Calculated properties

At the B3LYP-D4/C-PCM level, the first intermediate in the aqueous cleavage of the Si-O bond of Si(OH)3-OSi(OH)2F (a cluster model of SiO2) by HF with H3O⁺ (3 further explicit waters, etchant at 1 mol/L, its parts already together, associative path; at this point: adduct) shows a Si–O distance to the leaving group of 1.639 Å, a Si–F distance to the incoming group of 1.705 Å and an angle of the new bond relative to the bond to the leaving group of 93 deg. At the ωB97X-D3(BJ) level, the gas-phase conversion of SiH2Cl2 to SiHCl2OCH2CH3 via protonolysis by CH3CH2OH with release of H2 shows a length of the newly formed Si–O bond in the first product of 1.61 Å, a MBO of the newly formed Si–O bond in product 1 of 1.26, a Hirshfeld charge of Si in the first product of 0.41 e, a r(H-H) for the newly formed bond in product 2 of 0.76 Å and a H–H Mayer bond order (newly formed bond, second product) of 1.00. At the B3LYP-D4/C-PCM level, the third transition state in the aqueous cleavage of the Si-O bond of SiF3-OAl(OH)3⁻ (a cluster model of a silicate of Al) by HF (3 further explicit waters, etchant at 1 mol/L, associative path; at this point: Si-O forms) shows a Si–O distance to the leaving group of 1.721 Å, an absolute value of the imaginary frequency of 83 cm-1, a forming Si–O bond distance of 3.011 Å and a ∠(incoming group···central atom–leaving group) of 72 deg. According to B3LYP-D4/C-PCM, the first transition state in the aqueous cleavage of the Si-O bond of Si(OH)3-OGe(OH)3 (a cluster model of SiGe's oxide) by water (helped by NH3) (3 further explicit waters, etchant at 1 mol/L, associative path; at this point: Si-O forms and H transfer) has a Si–O distance to the leaving group of 1.634 Å, an absolute value of the imaginary frequency of 770 cm-1, a forming Si–O bond distance of 2.174 Å and a ∠(incoming group···central atom–leaving group) of 83 deg.